Simulation summary

Y2TiN2 (R-3m) / r2SCAN / volume: 15.7 A^3/atom